Ni6Pt5Ga (Immm) by r²SCAN -> nearest neighbours (Ni–Pt) 2.57 Å, nearest neighbours (Pt–Ga) 2.60 Å
TlHgIrF6 (P-31c) by r²SCAN -> hole mass (in the ab plane) 7.0 m_e, hole mass (along c) 8.6 m_e
CaCoN (P4/mmm) by r²SCAN -> calculated band gap 0.19 eV
CaLa4Ga5 (P4/mmm) by r²SCAN -> interband ε2 (3 eV) 10, interband ε2 (5 eV) 5.1
Sc5Ti3N8 (R-3m) by r²SCAN -> electrons per atom (filled shells, Sc 3d) 1.5, band centre from the Fermi level (filled shells, Sc 3d) -4.14 eV, electrons per atom (filled shells, Ti 3d) 2.3, band centre from the Fermi level (filled shells, Ti 3d) -3.98 eV, electrons per atom (filled shells, N 2p) 4.2, band centre from the Fermi level (filled shells, N 2p) -4.48 eV
InGa2F9 (P321) by r²SCAN -> formation energy -2.85 eV per atom
LiTaSiO5 (P2_1/c) by r2SCAN shifted to the HSE06 gap -> refractive index at 589 nm (perpendicular to the bc plane) 1.81, refractive index at 589 nm (along b) 1.83, refractive index at 589 nm (along c) 1.90
Ti2PS2 (R-3m) by r2SCAN+rVV10 -> interband ε2 (3 eV) 10, interband ε2 (5 eV) 7.6
Mn2NiN (P6_3/mmc) by r²SCAN -> elastic constant (C11) 250 GPa, elastic constant (C12) 84.7 GPa, elastic constant (C13) 104 GPa, elastic constant (C33) 303 GPa, elastic constant (C44) 94.0 GPa
Ce3NiPt2Pb2Sn (Amm2) by r²SCAN -> sizes of spin moments (with spin-orbit coupling, Ce) 0.93 μB, net spin moment (with spin-orbit coupling) 3.10 μB per formula unit
Ce2Ir5B2 (R-3m) by r²SCAN -> resistivity times mean free path along worst axis 40.5 ×10⁻¹⁶ Ω m², spin polarisation of current -57 %
TlCaScCl6 (P-31c) by r2SCAN+rVV10 -> formation energy -2.32 eV per atom
RbFe(SeO4)2 (P321) by r2SCAN+U -> electrons per atom (filled shells, Rb 4p) 6.0, band centre from the valence band top (filled shells, Rb 4p) -7.77 eV, electrons per atom (filled shells, Fe 3d) 5.6, band centre from the valence band top (filled shells, Fe 3d) -5.98 eV, electrons per atom (filled shells, Se 4p) 1.4, band centre from the valence band top (filled shells, Se 4p) -5.32 eV
Ba2NiSi3 (P-62m) by r²SCAN -> reflectance (450 nm) 37 %, reflectance (550 nm) 35 %, reflectance (633 nm) 34 %, reflectance (650 nm) 35 %
Na2LiScCl6 (R3) by r2SCAN shifted to the HSE06 gap -> onset of direct absorption at 1 per μm 5.68 eV, calculated onset above band gap 0.06 eV, onset of direct absorption at 10 per μm 5.74 eV, direct absorption at 589 nm 0.00 per μm, efficiency of an ideal solar cell 0.5 μm thick by direct absorption 0.0 %
IrCu2 (C2/m) by r²SCAN -> colour CIELAB (L*) 82, colour CIELAB (a*) 0.00, colour CIELAB (b*) 0.00, colour CIELAB (C*) 0.00